Computed values

HfVCN in P4/nmm, #129
functional: DFT-PBEsol
B0: 270 GPa